* D03 AlFe3, +2.4% biaxial strain in the (111) plane: r2SCAN lowest optical phonon at the zone centre (negative if imaginary) 180.8 cm⁻¹
* Sn2RbCsO3 (space group R-3m, rhombohedral), -2.4% biaxial strain in the (10-10) plane, other dimensions held: r2SCAN lowest optical phonon at the zone centre (negative if imaginary) 54.92 cm⁻¹
* HgCdSe2 (space group Cm, monoclinic), +1.5% biaxial strain in the (001) plane: PET-MAD-S 1.6+D3(BJ) (machine-learned potential) lowest optical phonon at the zone centre (negative if imaginary) 10.99 cm⁻¹
* ZrNbAl4 (space group F-43m), +1% biaxial strain in the (001) plane, other dimensions held: HSE06 lowest optical phonon at the zone centre (negative if imaginary) 131.2 cm⁻¹
* GaAl5SbAs5 (space group P3m1): HSE06 lowest optical phonon at the zone centre (negative if imaginary) 40.66 cm⁻¹
* ScSrS2Cl (space group C2/m, monoclinic): PBEsol lowest optical phonon at the zone centre (negative if imaginary) -53.60 cm⁻¹, mean electronic relative permittivity 5.048, long-wavelength refractive index (mean over directions) 2.247
* NbN (space group Pm-3m, cubic), on the lattice of NbO: PBEsol lowest optical phonon at the zone centre (negative if imaginary) 173.2 cm⁻¹
* Sc2Rb2F4Br3Cl (space group I4mm, tetragonal): PBEsol lowest optical phonon at the zone centre (negative if imaginary) 51.26 cm⁻¹, mean electronic relative permittivity 2.986, long-wavelength refractive index (mean over directions) 1.728, birefringence (extraordinary less ordinary index) 0.194
* Ga3P2As (space group I-4m2, tetragonal), -3% biaxial strain in the (001) plane: r2SCAN lowest optical phonon at the zone centre (negative if imaginary) 84.95 cm⁻¹
* SiGe3 (space group I-42d, tetragonal): PBEsol lowest optical phonon at the zone centre (negative if imaginary) 80.63 cm⁻¹
* V3Ba2O9 (space group P21, monoclinic), -0.5% biaxial strain in the (001) plane: r2SCAN lowest optical phonon at the zone centre (negative if imaginary) 46.26 cm⁻¹
* Al6AgCuTa4 (space group C2/m, monoclinic): PBEsol lowest optical phonon at the zone centre (negative if imaginary) 76.95 cm⁻¹
* Al2Sc6O (space group Fm-3m, cubic): PBEsol lowest optical phonon at the zone centre (negative if imaginary) 106.1 cm⁻¹, electron-phonon coupling constant λ 0.356, electrons' mean free path at 300 K 3.853 nm
* Y2CuZnP2O2 (space group P-4m2): r2SCAN lowest optical phonon at the zone centre (negative if imaginary) 58.76 cm⁻¹
* Mo2CrTa3 (space group P4/mmm, tetragonal): HSE06 lowest optical phonon at the zone centre (negative if imaginary) 41.67 cm⁻¹
* RhMnTiGe (space group F-43m, cubic), -1.6% biaxial strain in the (001) plane: r2SCAN lowest optical phonon at the zone centre (negative if imaginary) 217.9 cm⁻¹